Computed values

first transition state in the aqueous cleavage of the Si-Si bond of SiHF2-SiH3 (a cluster model of silicon) by HF, 3 further explicit waters, etchant at 1 mol/L, associative path; at this point: Si-F forms and 2 H transfers
functional: ωB97M-V/SMD//B3LYP-D4
Si–Si(leaving group) Wiberg bond index: 0.95
charge of the central Si in Knizia's intrinsic atomic orbital scheme: 1.33 e
intrinsic atomic orbital (IAO) charge of the departing silicon: 0.35 e
Wiberg bond order (WBO) of the forming silicon–fluorine bond: 0.11

the first intermediate in the aqueous cleavage of the Si-Si bond of Si(SiH3)(OH)2-SiH3 (a cluster model of silicon) by NH3, 3 further explicit waters, etchant at 1 mol/L, associative path; at this point: adduct
functional: ωB97M-V/SMD//B3LYP-D4
Si–Si(leaving group) Wiberg bond index: 0.93
charge of the central Si in Knizia's intrinsic atomic orbital scheme: 1.03 e
intrinsic atomic orbital (IAO) charge of the departing silicon: 0.32 e
bond order (Wiberg) of the new Si–N linkage: 0.30

the second intermediate in the aqueous cleavage of the Si-Si bond of SiHF2-SiH3 (a cluster model of silicon) by HF2⁻, 3 further explicit waters, etchant at 1 mol/L, associative path; at this point: adduct
functional: ωB97M-V/SMD//B3LYP-D4
Si–Si(leaving group) Wiberg bond index: 0.80
charge of the central Si in Knizia's intrinsic atomic orbital scheme: 1.42 e
intrinsic atomic orbital (IAO) charge of the departing silicon: 0.20 e

intermediate in the aqueous oxidation of the Si-Si bond of SiH2(SiH3)-SiH3 (a cluster model of silicon) by H2O2, 3 further explicit waters, etchant at 1 mol/L, multistep oxidation; at this point: with the bond whole
functional: ωB97M-V/SMD//B3LYP-D4
Si–Si(leaving group) Wiberg bond index: 0.93
charge of the central Si in Knizia's intrinsic atomic orbital scheme: 0.15 e
intrinsic atomic orbital (IAO) charge of the departing silicon: 0.54 e

first intermediate in the aqueous cleavage of the Si-Si bond of Si(OH)F2-SiH3 (a cluster model of silicon) by HF, 3 further explicit waters, etchant at 1 mol/L, associative path; at this point: adduct
functional: ωB97M-V/SMD//B3LYP-D4
Si–Si(leaving group) Wiberg bond index: 0.90
charge of the central Si in Knizia's intrinsic atomic orbital scheme: 1.63 e
intrinsic atomic orbital (IAO) charge of the departing silicon: 0.30 e

first transition state in the aqueous cleavage of the Si-Si bond of Si(SiH3)2(OH)-SiH3 (a cluster model of silicon) by HO2⁻ (keeping its O-O bond), 3 further explicit waters, etchant at 1 mol/L, associative path; at this point: Si-O forms
functional: ωB97M-V/SMD//B3LYP-D4
Si–Si(leaving group) Wiberg bond index: 0.93
charge of the central Si in Knizia's intrinsic atomic orbital scheme: 0.59 e
intrinsic atomic orbital (IAO) charge of the departing silicon: 0.33 e
Wiberg bond order (WBO) of the forming silicon–oxygen bond: 0.19

first intermediate in the aqueous cleavage of the Si-Si bond of SiH2-SiH2 in the ring SiH2(SiH2)3 (a cluster model of amorphous silicon) by F⁻, 3 further explicit waters, etchant at 1 mol/L, associative path; at this point: adduct
functional: ωB97M-V/SMD//B3LYP-D4
Si–Si(leaving group) Wiberg bond index: 0.79
charge of the central Si in Knizia's intrinsic atomic orbital scheme: 0.51 e
intrinsic atomic orbital (IAO) charge of the departing silicon: 0.04 e
bond order (Wiberg) of the new Si–F linkage: 0.28

the first intermediate in the aqueous oxidation of the Si-Si bond of SiH2(OH)-SiH(SiH3)2 (a cluster model of silicon) by peracetic acid, 3 further explicit waters, etchant at 1 mol/L, multistep oxidation; at this point: adduct
functional: ωB97M-V/SMD//B3LYP-D4
Si–Si(leaving group) Wiberg bond index: 0.86
charge of the central Si in Knizia's intrinsic atomic orbital scheme: 0.96 e
intrinsic atomic orbital (IAO) charge of the departing silicon: -0.06 e

first transition state in the aqueous oxidation of the Si-Si bond of Si(SiH3)(OH)2-SiH3 (a cluster model of silicon) by peracetic acid with HF, 3 further explicit waters, etchant at 1 mol/L, its parts already together, multistep oxidation; at this point: Si-O forms and H transfer
functional: ωB97M-V/SMD//B3LYP-D4
Si–Si(leaving group) Wiberg bond index: 0.91
charge of the central Si in Knizia's intrinsic atomic orbital scheme: 1.06 e
intrinsic atomic orbital (IAO) charge of the departing silicon: 0.32 e
Wiberg bond order (WBO) of the forming silicon–oxygen bond: 0.23

first transition state in the aqueous oxidation of the Si-Si bond of SiHF2-SiH3 (a cluster model of silicon) by peracetic acid, 3 further explicit waters, etchant at 1 mol/L, multistep oxidation; at this point: Si-O forms and H transfer
functional: ωB97M-V/SMD//B3LYP-D4
Si–Si(leaving group) Wiberg bond index: 0.94
charge of the central Si in Knizia's intrinsic atomic orbital scheme: 1.31 e
intrinsic atomic orbital (IAO) charge of the departing silicon: 0.32 e
Wiberg bond order (WBO) of the forming silicon–oxygen bond: 0.30

first transition state in the aqueous cleavage of the Si-Si bond of SiH(GeH3)(SiH3)-SiH3 (a cluster model of SiGe) by F⁻, 3 further explicit waters, etchant at 1 mol/L, associative path; at this point: Si-F forms
functional: ωB97M-V/SMD//B3LYP-D4
Si–Si(leaving group) Wiberg bond index: 0.98
charge of the central Si in Knizia's intrinsic atomic orbital scheme: 0.28 e
intrinsic atomic orbital (IAO) charge of the departing silicon: 0.38 e
Wiberg bond order (WBO) of the forming silicon–fluorine bond: 0.18

third transition state in the aqueous oxidation of the Si-Si bond of SiF3-SiH3 (a cluster model of silicon) by H2O2, 3 further explicit waters, etchant at 1 mol/L, multistep oxidation; at this point: Si-O forms, Si-Si breaks, O-O breaks and H transfer
functional: ωB97M-V/SMD//B3LYP-D4
Si–Si(leaving group) Wiberg bond index: 0.67
charge of the central Si in Knizia's intrinsic atomic orbital scheme: 1.75 e
intrinsic atomic orbital (IAO) charge of the departing silicon: 0.30 e